Ba₂SiSe₃S (P2₁/m) by hybrid DFT (HSE06) -> high-frequency dielectric constant 4.90, refr. index 2.21, refractive index anisotropy (Δn) 0.052, below-gap reflectance 0.143, electronic polarizability volume 27.6 Å³ per formula unit
KCdCO₃F (P-6c2) by DFT (r2SCAN) -> high-frequency dielectric constant 2.52, lattice contribution to the permittivity ε_latt 5.05, refr. index 1.59, refractive index anisotropy (Δn) 0.129, below-gap reflectance 0.051, electronic polarizability volume 8.12 Å³ per formula unit
titanium manganese rhodium silicide (TiMnRhSi) (F-43m) by DFT (r2SCAN) -> high-frequency dielectric constant 26.7, lattice contribution to the permittivity ε_latt 26.3, refr. index 5.17, refractive index anisotropy (Δn) 0.000, below-gap reflectance 0.457, electronic polarizability volume 10.7 Å³ per formula unit
Fe₂Ba₄S₄I₅ (I4/m) by r²SCAN+rVV10 and HSE06 -> high-frequency dielectric constant 4.88, lattice contribution to the permittivity ε_latt 5.16, refr. index 2.21, refractive index anisotropy (Δn) 0.271, below-gap reflectance 0.142, electronic polarizability volume 65.5 Å³ per formula unit